Formula  Space group  Case  Theory  Result
hexagonal Ag3B  P6_322, #182  -  LDA (VWN)  N(E) within ~0.2 eV of E_F 0.152 states/eV per atom
NbNi5  F-43m  at 4 GPa  DFT (LDA)  N(E) within ~0.2 eV of E_F 0.724 states/eV per atom
tetragonal Sc3NiAu2  P4/mmm, #123  -  DFT-PBEsol  N(E) within ~0.2 eV of E_F 0.781 states/eV per atom; polarization-averaged intraband plasma energy 5.412 eV; intraband plasma frequency ω_p (E ∥ ab) 5.749 eV; product of resistivity and electron mean free path, averaged over directions 9.277 10⁻¹⁶ Ω m²; basal-plane ρλ 8.621 10⁻¹⁶ Ω m²; ρ_0 × λ (∥ c) 10.94 10⁻¹⁶ Ω m²
trigonal HfTiVN3  P3m1, #156  (0001) in-plane biaxial strain of +1.6%  DFT-HSE06  N(E) within ~0.2 eV of E_F 0.370 states/eV per atom; elastic strain energy 8.047 meV/atom; ⟨σ_∥⟩ (tension positive) 7.051 GPa